Calculated properties

We ran r²SCAN+rVV10 on wurtzite ZnO(10-10) (initially clean) at a coverage of 3.0 HCl/nm² (simulation cell with a 1.34 nm² cross-section parallel to the surface) and found that its E_vac(modified) − E_vac(unmodified), each relative to the potential deep in the slab is 0.73 eV.
We ran HSE06//r²SCAN+rVV10 on a rearranged form of bare monoclinic HfO2(001), after replacing 0.9 O per nm² by S (simulation cell with a 1.05 nm² cross-section parallel to the surface) and found that its E_vac(modified) − E_vac(unmodified), each relative to the potential deep in the slab is 0.12 eV.